First-principles data

Sc2Ir5SiB2 (P4/mbm), (110) surface, ending in half a plane of Si over ScIr2 | r2SCAN | WF: 4.5 eV
brannerite-type CuV2O6 (C2/m), neutral Cu vacancy, Cu-rich | r2SCAN | ΔEf without atomic relaxation: 5.26 eV | variation of the total magnetic moment: 0.9 Bohr magnetons
Li2FeF5 (C2/c, monoclinic), Fe/Li site exchange, charge: 0 | r²SCAN+U | formation energy of a pair of neighbouring anti-site defects: 1.20 eV
1T-ZrS2, point defect V_S, growth conditions giving the lowest defect formation energy | r²SCAN+rVV10 with HSE06 band edges (remark: further charges may be stable) | energy of defect formation with the Fermi level at the gap centre: 1.39 eV
BaZnTe2O7 (Ama2, orthorhombic), point defect S_O, Wyckoff position 8c at (0.01, 0.14, 0.69) | r²SCAN with HSE06 band edges (remark: further charges may be stable) | ε(0/+2) − Ev: 1.41 eV | Ec − ε(0/+2): 2.16 eV
zircon-type TmVO4 (101) surface, Tm termination above 2 O | r2SCAN (remark: 4f levels left out) | E − E_VBM of occupied surface states: 0.23 eV | mean in-plane tensile surface stress: -0.2 N/m
Y2WO6 (P212121, orthorhombic), point defect Nb_W | r²SCAN with HSE06 band edges | no. of unpaired e⁻ (charge +2): 1 | no. of unpaired e⁻ (charge +1): 0.00 | no. of unpaired e⁻ (charge 0): 1 | no. of unpaired e⁻ (charge -1): 0.00
MnSiO3 (110) surface (Pbcn, orthorhombic), O termination above Mn | r²SCAN+U | γ_surf: 0.9 J/m2